DFT results

Task: estimate the DFT (r2SCAN) result for the lithium calcium carbide LiCa3C4 in Immm, orthorhombic.
Answer: highest vibration at Γ, without the longitudinal shift 1593 cm⁻¹ and lowest optical vibration -51 cm⁻¹